First-principles data

r2SCAN+SOC run on Ti₅MoC₃N₃ in P3m1, #156 finished: formation energy = -1.31 eV per atom
RPA@r2SCAN run on ZrSnO₄ in I-4m2, #119 finished: formation energy = -2.71 eV per atom
MACE-MPA-0 (machine-learned potential) run on Lu₂S in P4/nmm, #129 finished: formation energy = -1.24 eV per atom
HSE run on Cu2GeO3 in Imm2 (remark: doubtful: it includes the strain energy of another functional's geometry) finished: formation energy = -0.93 eV per atom
r2SCAN+D4 run on CsLi₂BiBr₆ in R-3, #148 finished: formation energy = -1.61 eV per atom
HSE run on barium metatantalate in P4/mmm, #123 finished: formation energy = -3.06 eV per atom
HSE run on zircon-type scandium orthovanadate finished: formation energy = -3.02 eV per atom
HSE run on TiPd2In in Fm-3m finished: formation energy = -0.73 eV per atom
PET-OMat-S (machine-learned potential) run on AuSb in P63/mmc finished: formation energy = -0.04 eV per atom
HSE run on TlCu₂InCl₆ in R-3, #148 finished: formation energy = -0.98 eV per atom
MACE-MPA-0 (machine-learned potential) run on Pb₄ZnSSe₄ in R3m, #160 finished: formation energy = -0.44 eV per atom
N12 run on SrCaSc₂As₂O₂ in Pm, #6 finished: formation energy = -1.98 eV per atom
OFR2 run on ZrVGa in P4/nmm finished: formation energy = -0.42 eV per atom
RPA@r2SCAN run on W₃N in P6₃22, #182 finished: formation energy = 0.00 eV per atom
r2SCAN+D3(BJ) run on HfOHI in R-3m, #166 finished: formation energy = -1.85 eV per atom
r²SCAN run on ZrSi₂N₄ in R3m, #160 finished: formation energy = -1.04 eV per atom
GGA-PBEsol run on D022 TaNi3 in I4/mmm finished: formation energy = -0.39 eV per atom
LDA run on NaPt₂Se₃ in R-3m, #166 finished: formation energy = -0.54 eV per atom
MACE-MPA-0+D3(BJ) (machine-learned potential) run on AlPSiS in P3m1, #156 finished: formation energy = -0.54 eV per atom
r2SCAN+D3(BJ) run on Ca₂Bi₂O₇ in C2/m, #12 finished: formation energy = -1.76 eV per atom
r²SCAN run on hafnium monosilicide in Fm-3m, #225 finished: formation energy = -0.60 eV per atom [experiment: HfSi (Pnma): formation enthalpy = -142 kJ/mol (298 K)]
PET-OMat-S (machine-learned potential) run on Y₄RuNi₃ in P4/mmm, #123 finished: formation energy = -0.37 eV per atom
rev-vdW-DF2 run on ZrAuGe₂ in P4/nmm, #129 finished: formation energy = -0.44 eV per atom
PET-OMat-S (machine-learned potential) run on In₃P₂Bi in I-4m2, #119 finished: formation energy = -0.09 eV per atom
LDA run on Ca₂MnNi₂ in C2/m, #12 (remark: doubtful: it includes the strain energy of another functional's geometry) finished: formation energy = 0.05 eV per atom
PET-OMat-S (machine-learned potential) run on Hg5Zn2S7 in I-4m2 finished: formation energy = -0.31 eV per atom
r²SCAN run on Zr₂HfNbSe₈ in C2/m, #12 (remark: doubtful: it includes the strain energy of another functional's geometry) finished: formation energy = -1.39 eV per atom
r2SCAN+D3(BJ) run on mercury(II) telluride in Pnma, #62 finished: formation energy = -0.15 eV per atom [experiment: HgTe (F-43m): formation enthalpy = -33.9 kJ/mol (298 K)]
WC run on Cd₂SeTe in I-42d, #122 (remark: doubtful: it includes the strain energy of another functional's geometry) finished: formation energy = -0.46 eV per atom
SCAN run on Na2CN2 in C2/m (remark: doubtful: it includes the strain energy of another functional's geometry) finished: formation energy = -0.59 eV per atom
GGA-PBEsol run on HfTa₂VC₃ in R3m, #160 finished: formation energy = -0.64 eV per atom
OFR2 run on Ta₂NbSiC₄ in P3m1, #156 finished: formation energy = -0.04 eV per atom